Computed values

[PBEsol] Heusler FeCo2Ga, Au_Fe defect, 1 in 8: N(E) within ~0.4 eV of EF = 0.560 states/eV per atom, spin polarization around the Fermi energy = -20.35 %, largest local magnetic moment (spin contribution) = 2.778 μ_B
[PBEsol] Mg2GeO4 [Imma], Nb_Ge defect, 1 in 4 (remark: doubtful: the cell isn't fully relaxed): total magnetization of the cell = 0.333 μ_B, largest local magnetic moment (spin contribution) = 0.181 μ_B
[r2SCAN] RuRh3Al4 [Pmmm], neutral O_i defect, 32-atom cell: maximum displacement of a host atom from its unrelaxed position = 0.285 angstrom
[HSE06] In3Al2PAs4 [Imm2]: ΔHf = -0.45 eV/atom
[r²SCAN+D4] InGa5Te4S2 [Cm], sheet, 3 layers (remark: doubtful): electron affinity χ = 4.06 eV
[PBEsol] Y2ZrAs3 [I4/mmm], (100) surface, 8.0 Å film: surface formation energy = 1.41 J/m²
[r2SCAN] Y3IrAl3SnGe [P3], neutral V_Y defect, 27-atom cell: average outward displacement of the defect's nearest neighbors = -0.038 angstrom, maximum displacement of a host atom from its unrelaxed position = 0.138 angstrom
[LDA] tetragonal YNbO4 [I41/a], Te substituting for Nb, 25% Te: total magnetization of the cell = 0.995 μ_B
[HSE06] NiAgCu6 [Pm], neutral B_i defect, 32-atom cell, from the pure elements (remark: doubtful: it includes the strain energy of another functional's geometry): ΔEf = 0.94 eV
[HSE06] Ba2Mn3As2O2 [I4/mmm], (100) surface, 5.9 Å film (remark: not the ground state): N(E) within ~0.2 eV of EF = 0.114 states/eV per atom, spin polarization around the Fermi energy = 77.53 %, largest local magnetic moment (spin contribution) = 4.097 μ_B
[BEEF-vdW] BaPd2Al5 [Immm], (010) surface, 7.3 Å film: theoretical band gap Eg = 0.00 eV
[r2SCAN] RbTeS2 [P1]: bulk modulus B0 = 16 GPa